DFT results

- Zr3Sc6SO2 in #12, shear strain of +6.75% between the [001] and [010] directions: optB88-vdW density of states within about 0.4 eV of the Fermi energy 0.976 states/eV per atom
- Pd7Ta6 in #166: N12 density of states within about 0.4 eV of the Fermi energy 0.982 states/eV per atom
- Sn3CuO4 in #99, +2% (001) biaxial strain, out-of-plane dimension fixed: vdW-DF density of states within about 0.4 eV of the Fermi energy 0.273 states/eV per atom
- K2ZrPoO6 in P4/mmm, P4/mmm order with 67% unlike pairs: r2SCAN meta-GGA density of states within about 0.4 eV of the Fermi energy 0.300 states/eV per atom, energy difference ΔE with respect to the Fm-3m ordered configuration 40.80 meV atom⁻¹
- Ga6Os6Mn in #71, lattice fixed to that of MnFe6Ga6: DFT (PBEsol) density of states within about 0.4 eV of the Fermi energy 0.792 states/eV per atom, spin polarisation in the vicinity of the Fermi level -6.86 %, maximum site-projected spin moment 3.604 μB
- Ir2PtCoGe2Si6 in #6, (001) plane strained biaxially by -3%: r2SCAN meta-GGA density of states within about 0.4 eV of the Fermi energy 0.268 states/eV per atom, strain energy 11.47 meV atom⁻¹, ⟨σ∥⟩ (tension positive) -3.686 GPa
- Al4NiCo5Ta2 in #139: rev-vdW-DF2 density of states within about 0.4 eV of the Fermi energy 0.596 states/eV per atom
- Y2ScZn6Al6 in Fmmm, +2.4% uniaxial strain along [001], other dimensions held: r2SCAN meta-GGA density of states within about 0.4 eV of the Fermi energy 0.273 states/eV per atom, strain energy 5.209 meV atom⁻¹, longitudinal stress in uniaxial tension (+) or compression (−) 3.569 GPa
- PtIn2 in #140, lattice fixed to that of In2Cu: OFR2 density of states within about 0.4 eV of the Fermi energy 0.367 states/eV per atom
- Sc2Pt2Ge3 in Cmcm: r2SCAN meta-GGA density of states within about 0.4 eV of the Fermi energy 0.378 states/eV per atom
- Co2Fe4Ti7 in #12, P = 6 GPa: r2SCAN meta-GGA (remark: doubtful) density of states within about 0.4 eV of the Fermi energy 0.901 states/eV per atom, spin polarisation in the vicinity of the Fermi level -0.56 %, maximum site-projected spin moment 2.194 μB
- Ag2TlO4 in I41/a: DFT (PBEsol) (remark: doubtful: the average over energy may be far from the value at the Fermi level itself, and can even change the other way) density of states within about 0.4 eV of the Fermi energy 0.474 states/eV per atom